- Al diffusion along the coincidence interface of Cu(111) with N-terminated wurtzite AlN(000-1), 13:9 lattice match, 13.9° rotation, strains of -2.2% and -2.2% in AlN: DFT-PBEsol (remark: the same calculation in r2SCAN missed its lab check; an idealized interface; the cell's two interfaces act on each other across the thin layer) migration barrier of the pair of substitutional Al and a vacancy on Cu sites (along [-101]) 1.34 eV, migration barrier of the pair of substitutional Al and a vacancy on Cu sites (along [1-21]) 1.34 eV, migration barrier of the Al interstitial or interstitialcy (along [-101]) 0.79 eV, migration barrier of the Al interstitial or interstitialcy (along [1-21]) 0.79 eV
- uncovered (110) face of molybdenum, C atom (in CO; bonded to O, and to 3 Mo of the surface) of the adsorbed product of the step CCTBA → CO* + C11H10Co2O5* (CCTBA dissociates at its Co-C bond), at a coverage of 0.89/nm²: PBEsol ΔSCF on r²SCAN+rVV10 geometries (remark: not checked against measurements; the product may have lower forms) core-level C 1s binding-energy shift (relative to C bonded to O and Co in gaseous CCTBA, a mean over 6 such atoms, after adding the adsorbate-free surface's work function) -3.74 eV
- the aqueous cleavage of the Ti-O bond of Ti(OH)2F-OTi(OH)3 (a cluster model of TiO2) by HF, 3 further explicit waters, etchant at 1 mol/L, a path on which the metal first binds the new group: ωB97M-V/SMD//B3LYP-D4 (remark: this method missed its lab check; the metal has fewer neighbors than in many solids, so may react far more easily than its film; the metal may hold too few waters; ωB97M-V's barriers on metals are below measured ones; forms with a further bridge, which can be much lower, were left out) gas-phase electronic part of the Gibbs energy barrier at 25 °C 110.5 kJ/mol, continuum solvation part of the Gibbs energy barrier at 25 °C -70.3 kJ/mol, zero-point part of the Gibbs energy barrier at 25 °C 5.8 kJ/mol, thermal enthalpy part of the Gibbs energy barrier at 25 °C -3.6 kJ/mol, entropic (-TΔS) part of the Gibbs energy barrier at 25 °C 6.5 kJ/mol
- bare θ-TaN(0001), ending in Ta, Cl atom (bonded to 3 Ta of the surface; one of 2 alike) of reacted HfCl4 (split into Cl2Hf (on Ta) and 2 × Cl (on Ta)), at a coverage of 1.12/nm²: RPBE ΔSCF on r²SCAN+rVV10 geometries (remark: not checked against measurements; the surface is metastable, as it has a lower form; other products may be lower) core-level Cl 2p3/2 binding-energy shift (relative to Cl bonded to Hf in gaseous HfCl4, after adding the adsorbate-free surface's work function) -0.79 eV
- near-interface N vacancy in SiO₂/GaN(11̄00), GaN side of interface 2, depth 1.8 Å, 4 Ga first neighbours: HISS (remark: one site in one model; shallow levels aren't counted; the defect moves or rebonds away from this site; a charge may be bound only by the small cell) stable charge with the Fermi level at the VBM of GaN 3 e
- OH⁻-mediated Si–Ge bond scission in the SiGe model cluster Si(SiH₃)₂(OH)-GeH₃ in water, extra explicit waters: 3, etchant: 1 M, mechanism: associative: ωB97M-V/SMD//B3LYP-D4 (remark: this method missed its lab check) electronic energy of the reactant complex relative to the separated reactants -80.3 kJ/mol, electronic energy of the first transition state relative to the separated reactants (Si-O forms and H transfer) -30.0 kJ/mol, electronic energy of the first intermediate relative to the separated reactants (adduct) -74.0 kJ/mol, electronic energy of the second intermediate relative to the separated reactants (with the bond broken and a new group on the center) -89.4 kJ/mol, electronic energy of the third transition state relative to the separated reactants (H transfer) -62.1 kJ/mol, electronic energy of the product complex relative to the separated reactants -140.0 kJ/mol
- the aqueous cleavage of the In-O bond of In(OH)2(H2O)-OZn(OH)(H2O)2 (a cluster model of an oxide of In, Ga, Zn or Sn, such as IGZO or ITO) by H3PO4, 3 further explicit waters, etchant at 1 mol/L, a path on which the metal first binds the new group: ωB97M-V/SMD//B3LYP-D4 (remark: this method missed its lab check; includes the metal's uptake of water; the metal may hold too few waters; forms with a further bridge, which can be much lower, were left out) Gibbs energy of the reactant complex relative to the separated reactants (25 °C) -70.7 kJ/mol, Gibbs energy of the first transition state relative to the separated reactants (In-O forms, 25 °C) -56.6 kJ/mol, Gibbs energy of the intermediate relative to the separated reactants (with the bond whole and a new group other than water on the metal, 25 °C) -88.9 kJ/mol, Gibbs energy of the second transition state relative to the separated reactants (In-O breaks and H transfer, 25 °C) -55.8 kJ/mol, Gibbs energy of the product complex relative to the separated reactants (25 °C) -76.1 kJ/mol
- HCOOH* → COOH* + H* on Cp-precovered Rh(211) (1.7 Cp/nm²), supercell area of 1.78 nm²: harmonic transition-state theory on r²SCAN+rVV10//rev-vdW-DF2 (remark: the same calculation in rev-vdW-DF2 missed its lab check on clean surfaces' barriers; the barrier may be too high, as the path starts above the reactants' lowest state; the layer rearranges into a higher form than its reference, and a lower one may exist; the search may have missed a lower arrangement of the layer; the saddle is mainly another motion than the bond's breaking; the slab's lower magnetic state isn't used) log10 of the forward rate constant in s⁻¹ (200 °C) 8.9, log10 of the forward rate constant in s⁻¹ (300 °C) 9.5, log10 of the forward rate constant in s⁻¹ (400 °C) 9.9, log10 of the backward rate constant in s⁻¹ (300 °C, per site at unit coverages) 1.5
- Ge–Si bond oxidation in Ge(SiH₃)₂(OH)-SiH₃ (SiGe model cluster) by aqueous ClO⁻, multistep oxidation in 1 M etchant with 3 extra explicit solvent waters: ωB97M-V/C-PCM//B3LYP-D4 (remark: this method missed its lab check; only the oxidant's O transfer was searched, and its Cl transfer may be much faster; ωB97M-V's barriers for Ge and SiGe are far above those from measured etch rates) Gibbs energy barrier at 25 °C (largest rise from the reactants or any minimum reached first) 33.0 kJ/mol, log10 of the Eyring rate per bond in s⁻¹ (25 °C, 1 mol/L of etchant) 7.0
- Bi diffusion in bulk fcc Ir: RPBE (remark: the same calculation in r2SCAN missed its lab check) activation energy including any defect formation 3.26 eV
- HfZrO₄ (space group Pc, #7), carbon–lanthanum complex (C_O–La_Zr), polar orthorhombic phase, Hf and Zr in alternate (001) planes, charge 0, spin 1/2, on the O site with 1 Hf and 2 Zr at a mean 2.11 Å, about C1 symmetry, nucleus: O with 1 C at 1.44 Å, 2 Hf at 2.28 to 2.37 Å and 2 Zr at 2.37 to 2.38 Å, 1.44 Å from the atom with the most spin: DFT-HSE06 isotropic ¹⁷O hyperfine coupling a -10.4 MHz, axial ¹⁷O hyperfine coupling b (A∥ = a + 2b) -15.3 MHz, quadrupole coupling eQVzz/h of ¹⁷O -6.94 MHz, field-gradient asymmetry η 0.31, net spin on the atom (in its Voronoi cell) 0.093 electrons, net s spin on the atom (in its PAW sphere) 0.002 electrons
- non-crystalline In-Ga oxide of metal composition In:Ga = 1:5, Ga atom (bonded to 4 O; 3.97 Å from the defect) at an O vacancy (charge +2; the missing O was bonded to 1 In and 2 Ga; nearest metals Ga at 2.5 Å, In at 2.7 Å, In at 3.4 Å, Ga at 3.6 Å and Ga at 3.7 Å): LAK on r²SCAN geometries (remark: such values missed their lab check; a learned potential made the glass; includes a lasting rearrangement of the glass) quadrupole coupling C_Q of ⁷¹Ga 8.4 MHz
- wurtzite AlN (space group P6₃mc, #186), oxygen substituting for nitrogen, charge -1, Cs symmetry, atom: the defect's O, with 3 Al as neighbours: DFT-r2SCAN single-atom (Einstein) wavenumber (stiffest axis, with all other atoms held) 700 cm-1, single-atom (Einstein) wavenumber (middle axis, with all other atoms held) 549 cm-1, single-atom (Einstein) wavenumber (softest axis, with all other atoms held) 328 cm-1
- ZnO with 16.7% cation-site Co doping in the layered-hexagonal (h-BN-type) phase, layers held planar, relaxed lattice parameters and positions (zero stress), one Zn₄₀Co₈O₄₈ SQS, no configurational averaging: r²SCAN+rVV10 volume per cation site 22.37 Å³, c/a ratio 1.296, net spin moment of the cell (from a start with parallel spins) 24 μB
- amorphous In-Ga-Zn oxide (In:Ga:Zn = 2:1:3), In atom (bonded to 5 O at 2.07 to 2.26 Å), defect-free, quenched sample 7: DFT-r2SCAN (remark: such values missed their lab check, which had only other elements; a learned potential made the glass) quadrupole coupling C_Q of ¹¹⁵In 174 MHz, field-gradient asymmetry η 0.32
- O vacancy near the interface between amorphous SiO₂ and monolayer MoS₂, SiO₂ on top, 4.5 Å into the amorphous SiO2 from interface 1, total charge 0, reaction: Si-Si + H2O → Si-OH + H-Si: HISS (remark: one path at one site in one model; may include a change elsewhere in the stack; the reactants have a lower arrangement; not checked against measurements) energy of the initial state relative to the neutral site alone and H2O in the gas -0.33 eV
- Ge(110), with one H on each top Ge atom, etch step (*Ge)(*GeH)2GeH + H2(g) → (*GeH)2GeH2 + *GeH (H2 breaking the Ge-Ge back bond), 1.36 nm² cell: r²SCAN+rVV10 (remark: this method missed its lab check on barriers) activation barrier (from the adsorbed state) 2.57 eV, transition-state energy (relative to the separated reactants) 2.54 eV, reverse barrier 1.93 eV
- a-InGaZnO (In:Ga:Zn = 1:1:2), Zn atom (bonded to 4 O; 3.07 Å from the defect) at an O vacancy with one H 3.1 Å away (charge -1; as H on metal; the missing O was bonded to 2 Ga and 1 Zn; the metals nearest to the vacant site are In at 1.8 Å, Zn at 2.1 Å, Ga at 2.7 Å, In at 3.0 Å and Ga at 3.1 Å): DFT-r2SCAN (remark: not checked against measurements; a learned potential made the glass; it may ionize in a larger cell; metals trap two of the electrons, and in HSE06 such forms are almost never as stable as charge +1; without the cell's charged background, about 0.2 eV higher per unit of positive charge; with the core hole its sign may differ) initial-state Zn 1s binding-energy shift (relative to its element's mean in the defect-free film) -0.22 eV, initial-state Zn 1s binding-energy shift (relative to the same atom without the defect) -0.14 eV
- RuH₂(PF₃)₄* → RuH(PF₃)₄* + H* on Ru(0001) already carrying 5.7 × 10¹⁴ CO/cm², supercell area of 1.59 nm²: rev-vdW-DF2 (remark: this method missed its lab check on clean surfaces' barriers; it may split as it lands) activation barrier from the adsorbed reactant 0.15 eV
- 2H-WSe2 (space group P63/mmc), Cl on Se's site next to O on Se's site, 2H polytype, at the measured lattice, charge 0, Cs symmetry, local vibrational mode: the highest of 4, mainly a stretch of W-O: DFT-r2SCAN harmonic wavenumber 511 cm-1, harmonic wavenumber (72-site cell, one k-point) 511 cm-1, harmonic wavenumber (¹⁸O in place of ¹⁶O at the defect's O) 483 cm-1
- gaseous TiHCl3, name: trichlorohydridotitanium: binary-encounter-Bethe (BEB) theory on G0W0 levels//ωB97X-D3(BJ) (remark: not checked against measurements) total electron-impact ionization cross section at 15 eV 1.65 Å², total electron-impact ionization cross section at 20 eV 5.17 Å², total electron-impact ionization cross section at 30 eV 9.65 Å², total electron-impact ionization cross section at 50 eV 13.1 Å², total electron-impact ionization cross section at 70 eV 13.7 Å², total electron-impact ionization cross section at 100 eV 13.2 Å²
- reaction Al(CH3)2(Cp)* → Al(CH3)(Cp)* + CH3* on Al/Cu-terminated θ-CuAl2(101): RPBE//rev-vdW-DF2 (remark: this method puts whole depositions too far uphill) reaction energy (each species adsorbed separately) -0.09 eV
- Pt(CH₂CHCH₂)* + O* → Pt(CH₂CCH₂)* + OH* on Pt(111): harmonic transition-state theory on optB88-vdW//rev-vdW-DF2 (remark: the same calculation in rev-vdW-DF2 missed its lab check on barriers) log10 of the forward rate constant in s⁻¹ (200 °C, per site at unit coverages) -0.9, log10 of the forward rate constant in s⁻¹ (300 °C, per site at unit coverages) 1.5, log10 of the forward rate constant in s⁻¹ (400 °C, per site at unit coverages) 3.2, log10 of the backward rate constant in s⁻¹ (300 °C, per site at unit coverages) 4.2
- SiOₓ glass (x = 1.5, simulated as Si₄₄O₆₆), reaction Si-O + HCl → Si-Cl + H-O of one molecule with one Si-O bond, site selected for a low-lying product state, Si–O distance 1.63 Å, first shell of 4 O for the attacked Si and 2 Si for the leaving O, Si–O–Si = 153°: r²SCAN+rVV10 (remark: this method missed its lab check on reaction energies; the glass is a bond-switching model) free energy of reaction (each gas at 1 bar, 25 °C) 0.33 eV, free energy of reaction (each gas at 1 bar, 400 °C) 0.90 eV, free energy of reaction (each gas at 1 bar, 900 °C) 1.63 eV
- bare β-Si3N4(0001), C atom (bonded to 3 H and C; 3.3 Å above the adsorbate-free surface's top heavy atom; one of 5 alike) of intact adsorbed SiH2(NHtBu)2, coverage 0.67 per nm²: r²SCAN ΔSCF on r²SCAN+rVV10 geometries (remark: not checked against measurements; the surface is metastable, as it has a lower form; partly dissociated, with a bond stretched by over 18%; at best metastable, as a reacted form is lower) core-level C 1s binding-energy shift (relative to C bonded to 3 H and C in gaseous SiH2(NHtBu)2) 0.38 eV, initial-state part of the C 1s shift (relative to C bonded to 3 H and C in gaseous SiH2(NHtBu)2) 1.27 eV, final-state (screening) part of the C 1s shift (relative to C bonded to 3 H and C in gaseous SiH2(NHtBu)2) -0.89 eV
- monoclinic Ga₂O₃, iron–silicon complex (Fe_Ga–Si_Ga), global-minimum configuration found for each charge state: DFT-r2SCAN (remark: not checked against measurements) relaxation volume (charge +1, Fermi level at the valence band top) -2.8 Å³, relaxation volume (charge +1, Fermi level at the conduction band bottom) 4.4 Å³
- MFM capacitor at 0 V (ferroelectric: Pca21 Hf₀.₅Zr₀.₅O₂ (111), both electrodes: Ir (111)), 6 cation planes thick, ordered alloy, fcc Ir strained to fit the film, abrupt single-domain model, polarization counted from cubic fluorite, with 1/2 O added and 1/2 H added for each outermost cation at its top interface, polarized toward the top interface: RPBE on r²SCAN+rVV10 geometries (remark: not checked against measurements) out-of-plane electric field in the film (negative if it opposes the polarization) 4.2 MV/cm
- OsSi (space group Pm3̄m, #221), free-standing [100] nanowire (d = 0.81 nm), wire stoichiometry Os₆Si₆, 12 atoms in the 1D unit cell: PBEsol + non-self-consistent spin-orbit coupling on rescaled r²SCAN geometries (remark: functionals differ widely on its moments; its moments gain little, and may vanish with more k-points) density of states at the Fermi level 0.595 states/(eV atom)
- a-InGaZnO (In:Ga:Zn = 2:1:2), O atom (of those within 4 Å) whose 1s level changes most at interstitial H (charge -1): DFT-r2SCAN (remark: such values missed their lab check; a learned potential made the glass; some sites aren't minima in HSE06; some sites include a lasting rearrangement of the glass; most sites probably have a lower form) size of the quadrupole coupling C_Q of ¹⁷O (mean over the 5 sites where it's bonded to 1 In, 1 Ga and 1 Zn) 4.28 MHz, size of the quadrupole coupling C_Q of ¹⁷O (mean over the 4 sites where it's bonded to 1 In and 3 Zn) 3.08 MHz
- quartz (SiO₂) (space group P3₂21, #154), zirconium–oxygen complex (Zr_Si–Oᵢ), total magnetic moment 1 μB for q = -1 and 0 μB for q = -2, metastable configuration at q = -1: DFT-HSE06 (remark: such values missed their lab check) emission width at 0 K (electron capture at charge -1) 0.72 eV, emission width at 0 K (hole capture at charge -2) 0.62 eV
- reaction of HF and H₃O⁺ with GeH₂(OH)-GeH₃ in water breaking the Ge-Ge bond (cluster model of Ge), 3 extra explicit H2O, [preassociated etchant] = 1 M, direct route, no adduct: r²SCAN-D4/SMD//B3LYP-D4 (remark: this method missed its lab check; ωB97M-V's barriers for Ge and SiGe are far above those from measured etch rates) Gibbs energy barrier at 25 °C (largest rise from the reactants or any minimum reached first) 148.8 kJ/mol, log10 of the Eyring rate per bond in s⁻¹ (25 °C, 1 mol/L of preassociated etchant) -13.3
- GaN(101̄0) whose top Ga and N atoms bear one F and one H respectively, with 3 F substituted for each of 6.1 N per nm², 0.99 nm² supercell: r²SCAN+rVV10 (remark: from a provisional projection) mean ICOHP of the intact back bonds to N before the modification (lifted surface Ga bonded to 4 F of the added atoms) -5.68 eV, mean ICOHP of the intact back bonds to N after the modification (lifted surface Ga bonded to 4 F of the added atoms) -5.33 eV